LiRhF6 [R-3] (species: RhF5) was studied in r²SCAN, where its energy to give off solid RhF5 equals 0.58 eV per formula unit of RhF₅ and its mass that the first step gives off as RhF5 equals 88.4 %.